{"compound": "MgSe2O7", "space_group": "P-1", "system": "at 300 K", "method": "DFT-r2SCAN", "median lifetime (heat carriers along the worst direction) [ps]": 5.4}